Simulation summary

We ran r2SCAN+rVV10 on rev-vdW-DF2 geometries on an ordered monolayer of the sulfonic acid C4H10O3S (R-SO3H → RSO3* + H*, R = butyl, H* on a surface anion) on bare (111) surface of Cu₂O (remark: this kind of calculation missed its lab check; a non-stoichiometric surface may be more stable; at one density or more, not every molecule is bonded to the surface; at one density or more, protons moved, so the layer isn't quite the equation's product; at one density or more, includes a rearrangement of the surface) and found that its packing density with the lowest energy per molecule (out of 3.23 and 4.84) is 3.23 molecules/nm². We ran r2SCAN+rVV10 on rev-vdW-DF2 geometries on an ordered monolayer of the sulfonic acid C18H38O3S (R-SO3H → RSO3* + H*, R = octadecyl, H* on a surface anion) on pristine m-HfO₂(001) (remark: this kind of calculation missed its lab check; at one density or more, includes a rearrangement of the surface) and found that its packing density with the lowest energy per molecule (out of 2.53 and 3.79) is 2.53 molecules/nm². When an ordered monolayer of the thiol C2H6S (R-SH → RS* + ½ H2, R = ethyl) on bare Ta(110) is calculated with rev-vdW-DF2 (remark: this kind of calculation missed its lab check), the packing density with the lowest energy per molecule (out of 3.72, 4.35 and 5.21) is 3.72 molecules/nm². When an ordered monolayer of the thiol C12H23F3S (R-SH → RS* + ½ H2, R = 12,12,12-trifluorododecyl) on bare W(110) is calculated with BEEF-vdW on rev-vdW-DF2 geometries (remark: this kind of calculation missed its lab check), the packing density with the lowest energy per molecule (out of 3.54, 4.04 and 4.72) is 3.54 molecules/nm². We ran rev-vdW-DF2 on an ordered monolayer of the alcohol C18H38O (R-OH → RO* + ½ H2, R = octadecyl) on bare Cu(111) (remark: this kind of calculation missed its lab check) and found that its packing density with the lowest energy per molecule (out of 3.64, 4.55 and 5.21) is 4.55 molecules/nm². When an ordered monolayer of the thiol C4H10S (R-SH → RS* + H*, R = butyl, H* on a surface anion) on clean (101) facet of anatase-phase TiO₂ is calculated with rev-vdW-DF2 (remark: this kind of calculation missed its lab check; at one density or more, protons moved, so the layer isn't quite the equation's product), the packing density with the lowest energy per molecule (out of 2.58, 3.45 and 5.17) is 2.58 molecules/nm². When an ordered monolayer of the thiol C4H10S (R-SH → RS* + ½ H2, R = butyl) on (0001) face of bare ruthenium is calculated with BEEF-vdW on rev-vdW-DF2 geometries (remark: this kind of calculation missed its lab check), the packing density with the lowest energy per molecule (out of 3.97, 4.54 and 5.29) is 5.29 molecules/nm². We ran optB88-vdW on rev-vdW-DF2 geometries on an ordered monolayer of the phosphonic acid C12H27O3P (R-PO(OH)2 → RPO3* + H2, R = dodecyl) on bare Co(0001) (remark: this kind of calculation missed its lab check) and found that its packing density with the lowest energy per molecule (out of 3.17, 3.81 and 4.76) is 4.76 molecules/nm². We ran rev-vdW-DF2 on an ordered monolayer of the phosphonic acid C10H6F17O3P (R-PO(OH)2 → RPO3H* + ½ H2, R = 1H,1H,2H,2H-perfluorodecyl) on bare (100) surface of TiN (remark: this kind of calculation missed its lab check) and found that its packing density with the lowest energy per molecule (out of 2.8, 3.2 and 3.74) is 3.20 molecules/nm². When an ordered monolayer of the thiol C7H8S (R-SH → RS* + ½ H2, R = benzyl) on (111) face of bare gold is calculated with r2SCAN+rVV10 on rev-vdW-DF2 geometries (remark: this kind of calculation missed its lab check; without the metal adatoms that real thiolates bind; without the herringbone reconstruction), the packing density with the lowest energy per molecule (out of 3.43, 3.92 and 4.58) is 4.58 molecules/nm². We ran r2SCAN+rVV10 on rev-vdW-DF2 geometries on an ordered monolayer of the thiol C4H10S (R-SH → RS* + ½ H2, R = butyl) on (111) face of bare rhodium (remark: this kind of calculation missed its lab check) and found that its packing density with the lowest energy per molecule (out of 4.02, 4.6 and 5.36) is 4.02 molecules/nm². We ran BEEF-vdW on rev-vdW-DF2 geometries on an ordered monolayer of the aminosilane C8H21NSi (O-H* + R-SiMe2(NMe2) → O-SiMe2R* + HNMe2, R = butyl) on SiO₂(0001) (α-quartz, 9.7 geminal SiOH/nm²) (remark: this kind of calculation missed its lab check) and found that its packing density with the lowest energy per molecule (out of 1.95, 2.44 and 3.25) is 1.95 molecules/nm². We ran BEEF-vdW on rev-vdW-DF2 geometries on an ordered monolayer of the carboxylic acid C7H6O2 (R-COOH → RCOO* + H*, R = phenyl, H* on a surface anion) on clean α-Al₂O₃(0001) surface (remark: this kind of calculation missed its lab check) and found that its packing density with the lowest energy per molecule (out of 2.56, 3.41 and 5.11) is 3.41 molecules/nm². When an ordered monolayer of the carboxylic acid C7H6O2 (R-COOH → RCOO* + H*, R = phenyl, H* on a surface anion) on pristine m-WO₃(001) is calculated with optB88-vdW on rev-vdW-DF2 geometries (remark: this kind of calculation missed its lab check; at one density or more, protons moved, so the layer isn't quite the equation's product), the packing density with the lowest energy per molecule (out of 1.84 and 3.69) is 3.69 molecules/nm². We ran optB88-vdW on rev-vdW-DF2 geometries on an ordered monolayer of the phosphonic acid C11H25O3P (R-PO(OH)2 → RPO3H* + H*, R = undecyl, H* on a surface anion) on bare monoclinic ZrO2(-111) (remark: this kind of calculation missed its lab check; at one density or more, a proton has passed between the heads, so the equation gives their average form; at one density or more, protons moved, so the layer isn't quite the equation's product) and found that its packing density with the lowest energy per molecule (out of 2.25 and 4.51) is 2.25 molecules/nm². We ran r2SCAN+rVV10 on rev-vdW-DF2 geometries on an ordered monolayer of the thiol C18H38S (R-SH → RS* + H*, R = octadecyl, H* on a surface anion) on bare wurtzite ZnO(10-10) (remark: this kind of calculation missed its lab check) and found that its packing density with the lowest energy per molecule (out of 2.98, 3.98 and 4.47) is 2.98 molecules/nm². We ran rev-vdW-DF2 on an ordered monolayer of the thiol C11H24S (R-SH → RS* + ½ H2, R = undecyl) on (111) face of bare platinum (remark: this kind of calculation missed its lab check) and found that its packing density with the lowest energy per molecule (out of 3.75, 4.28 and 5) is 3.75 molecules/nm². We ran optB88-vdW on rev-vdW-DF2 geometries on an ordered monolayer of the alkyne C10H18 (Si-H* + R-C≡CH → Si-CH=CHR*, R = octyl) on Si(111) with every atop Si site capped by one H atom (remark: this kind of calculation missed its lab check) and found that its packing density with the lowest energy per molecule (out of 3.13, 3.91 and 5.21) is 3.91 molecules/nm². We ran BEEF-vdW on rev-vdW-DF2 geometries on an ordered monolayer of the alkyne C12H5F17 (R-C≡CH → RCC* + ½ H2, R = 1H,1H,2H,2H-perfluorodecyl) on bare Mo(110) (remark: this kind of calculation missed its lab check) and found that its packing density with the lowest energy per molecule (out of 2.38, 2.86 and 3.58) is 2.86 molecules/nm².